DFT results

- ordered RbLiSe0.25S0.25Te0.5 (#107): r²SCAN CBM effective mass 0.29 m₀
- Hf2PtS2Se4 (#8): r2SCAN+D3(BJ) CBM effective mass 1.48 m₀